Calculated properties

According to r²SCAN + spin-orbit coupling, MnCo3As4 in P2/m has an orbital moment μL of Mn for b-axis magnetisation of 0.022 μ_B and an orbital magnetic moment of manganese with spins along [0.04 0 1] of 0.024 μ_B. At the r²SCAN + spin-orbit coupling level, In2CrCl2F2 in P-1 shows an orbital magnetic moment of chromium with spins along [1 0.21 0.44] of -0.029 μ_B and an orbital magnetic moment of chromium with spins along [1 −0.33 −0.70] of -0.018 μ_B. According to r²SCAN + spin-orbit coupling, ScCoRuAl in F-43m has a Sc orbital moment for magnetization along [1 −1 1] of -0.006 μ_B, a Co orbital moment for magnetization along [1 −1 1] of 0.046 μ_B, a Ru orbital moment for magnetization along [1 −1 1] of 0.005 μ_B, a Sc orbital moment for magnetization along [110] of -0.005 μ_B and a Co orbital moment for magnetization along [110] of 0.043 μ_B. According to r²SCAN + spin-orbit coupling, Sr2FeSbO6 in I4/m has an orbital moment μL of Fe for spins parallel to the c axis of 0.015 μ_B and a Fe orbital magnetic moment (spin quantization axis along a) of 0.015 μ_B. At the r²SCAN + spin-orbit coupling level, V12Co in R-3m shows an orbital moment μL of Co for spins parallel to the c axis of 0.033 μ_B and a Co orbital magnetic moment (spin quantization axis along a) of 0.024 μ_B. According to r²SCAN + spin-orbit coupling, V2MnNi9 in P4/mmm has an orbital moment μL of Mn for spins parallel to the c axis of 0.015 μ_B and a Mn orbital magnetic moment (spin quantization axis along a) of 0.014 μ_B. At the r²SCAN + spin-orbit coupling level, FrCr3Se3 in P6_3/m shows an orbital moment μL of Cr for spins parallel to the c axis of -0.002 μ_B, an orbital moment μL of Se for spins parallel to the c axis of 0.004 μ_B and a Cr orbital magnetic moment (spin quantization axis along a) of 0.000 μ_B. At the r²SCAN + spin-orbit coupling level, Co2HfIn in P4/mmm shows an orbital moment μL of In for spins parallel to the c axis of -0.001 μ_B and an In orbital magnetic moment (spin quantization axis along a) of -0.004 μ_B. According to r²SCAN + spin-orbit coupling, Ta2Nb5Co6 in R-3m has an orbital magnetic moment of cobalt with spins along [1 0.50 −0.02] of 0.063 μ_B. At the r²SCAN + spin-orbit coupling level, HfZrMnCo in F-43m shows an orbital moment μL of Mn for spins parallel to the c axis of -0.017 μ_B. According to r²SCAN + spin-orbit coupling, VCrCo in P4/nmm has an orbital moment μL of Cr for spins parallel to the c axis of -0.007 μ_B and a Cr orbital magnetic moment (spin quantization axis along a) of -0.005 μ_B. At the r²SCAN + spin-orbit coupling level, MnPdAs in P-62m shows an orbital moment μL of Mn for spins parallel to the c axis of 0.007 μ_B, a Mn orbital magnetic moment (spin quantization axis along a) of 0.008 μ_B and a Pd orbital magnetic moment (spin quantization axis along a) of 0.007 μ_B. At the r²SCAN + spin-orbit coupling level, RhPd12Au3 in P4/mmm shows an orbital moment μL of Rh for spins parallel to the c axis of 0.142 μ_B and a Rh orbital magnetic moment (spin quantization axis along a) of 0.139 μ_B. According to r²SCAN + spin-orbit coupling, V2Fe2Co2GaAl in P-4m2 has an orbital moment μL of Fe for spins parallel to the c axis of 0.029 μ_B and a Fe orbital moment for magnetization along [1 −1 0] of 0.029 μ_B. At the r²SCAN + spin-orbit coupling level, MnNi2Ga2 in P-3m1 shows an orbital moment μL of Mn for spins parallel to the c axis of 0.016 μ_B and a Mn orbital magnetic moment (spin quantization axis along a) of 0.012 μ_B. At the r²SCAN + spin-orbit coupling level, Fe6Pd5Pt in Immm shows an orbital moment μL of Pt for b-axis magnetisation of 0.110 μ_B and an orbital moment μL of Pt for spins parallel to the c axis of 0.103 μ_B.